Calculated properties

With HSE, we obtain for Cd₉O₂S₇ (space group P2₁, No. 4) a minimum direct CB1–CB2 splitting near the CBM (HSE06, up to 5 eV) of 1.66 eV.

Calculations on the Y–Cd₂SeTe(110) interface with r²SCAN yield an interfacial energy of -2.26 J m-2.

Calculations on P63/mmc Tm(10-11) on Fm-3m CaO(100) with r2SCAN+rVV10 (remark: this method failed a lab check: work of separation) yield a work of separation of 1.15 J m-2.

With r2SCAN+rVV10, for its lowest face, we obtain for BN (space group F-43m) a specific surface energy of 3.25 J m-2 and a surface ionization energy of 6.08 eV.

Calculations on ScHfOsAl (space group F4̄3m, No. 216) with r²SCAN yield a formation energy of -0.53 eV/atom.

With r2SCAN+rVV10, we obtain for MgSe₂(100) with a LiF(100) overlayer a work of separation of 0.249 J m-2, a minimum distance across the interface d_min of 2.00 Å and a dipole potential step across the interface of -1.84 eV.

With HSE06 with spin–orbit coupling, we obtain for the ZnSe/MgS₁₋ₓTeₓ (x = 0.0625) heterojunction (substrate: GaAs(110)) a conduction band offset ΔEc (positive if lower in ZnSe) of 0.565 eV, a valence band offset ΔEv (positive if lower in MgS₀.₉₃₇₅Te₀.₀₆₂₅) of 0.761 eV, a theoretical Eg(ZnSe) of 2.32 eV and a theoretical Eg(MgS₀.₉₃₇₅Te₀.₀₆₂₅) of 3.64 eV.

With r2SCAN+rVV10, we obtain for BaS(100) with an Au(111) overlayer, lattice match 2 a minimum distance across the interface d_min of 2.61 Å and a dipole potential step across the interface of 1.99 eV.

With r2SCAN+rVV10, we obtain for BiGaO₃(001) with a cubic C(110) overlayer, lattice match 2 a minimum distance across the interface d_min of 1.39 Å.

With r2SCAN+rVV10 with HSE06 band edges, we obtain for the CaS(100)/RbErS₂(101̄1) heterojunction, lattice match 2 (remark: 4f levels left out) a valence band offset ΔEv (positive if lower in RbErS₂) of 0.727 eV and a conduction band offset ΔEc (positive if lower in RbErS₂) of 0.960 eV.

Calculations on the MgO(100)/Cs₂O(0001) heterojunction, lattice match 2 with r2SCAN+rVV10 with HSE06 band edges yield a valence band offset ΔEv (positive if lower in Cs₂O) of -3.75 eV and a conduction band offset ΔEc (positive if lower in Cs₂O) of 0.673 eV.

With r2SCAN+rVV10, we obtain for hexagonal CdSe(101̄0) with a cubic ZrO₂(111) overlayer a work of separation of 0.483 J m-2, a minimum distance across the interface d_min of 2.26 Å and a dipole potential step across the interface of -0.434 eV.

With r²SCAN, we obtain for the (110) surface of Pd4P (space group Cmmm) a work function Φ of 4.49 eV.

Calculations on niobium(II) sulfide (space group P6̄m2, No. 187) with r²SCAN yield a bulk elastic modulus of 189 GPa.

Calculations on Ti6SnO (space group P63/m) with r²SCAN (remark: the magnetic order is undecided) yield a total magnetic moment per atom of 0.09 Bohr magnetons per atom.

With r2SCAN+rVV10 with HSE06 band edges, we obtain for Pnma SrCO3(101) on Fm-3m BaS(100) a valence band offset ΔEv (positive if lower in BaS) of -2.27 eV and a conduction band offset ΔEc (positive if lower in BaS) of 1.07 eV.

Calculations on CaO(100) with a NbSi₂(0001) overlayer with r2SCAN+rVV10 yield a minimum distance across the interface d_min of 2.10 Å and a dipole potential step across the interface of 2.79 eV.

Calculations on Li₂S(110) with a Ti(101̄1) overlayer, lattice match 3 with r2SCAN+rVV10 yield a minimum distance across the interface d_min of 2.48 Å and a dipole potential step across the interface of 1.59 eV.

Calculations on BeF₂(101̄1) with a PbF₂(110) overlayer with r2SCAN+rVV10 yield a work of separation of 0.850 J m-2 and a minimum distance across the interface d_min of 1.50 Å.

With r2SCAN+rVV10, we obtain for Cs₂ZrCl₆(111) with a Pt(111) overlayer a minimum distance across the interface d_min of 3.09 Å and a dipole potential step across the interface of 1.18 eV.

With r²SCAN, we obtain for the (010) surface of BiMg9In15Sn7N32 (space group Cm) a specific surface energy of 1.73 J m-2.

Calculations on Cmcm CaAg(001) on Fm-3m NaF(100) with r2SCAN+rVV10 with HSE06 band edges (remark: this method failed a lab check: a barrier's change between two metals on one substrate) yield an n-type Schottky barrier of 1.56 eV and a p-type Schottky barrier of 7.28 eV.

With r²SCAN, we obtain for amorphous Al0.8Hf0.2O0.97N0.42 on 4H-SiC (remark: a learned potential made the glass) an insulator mass density ρ of 4.65 g/cm^3 and a gate dielectric optical permittivity ε_opt of 3.59.

With r2SCAN+rVV10 with HSE06 band edges, we obtain for Al(110)/Sc₂Se₃(001) (remark: this method failed a lab check: a barrier's change between two metals on one substrate) an n-type Schottky barrier of 0.231 eV and a p-type Schottky barrier of 1.02 eV.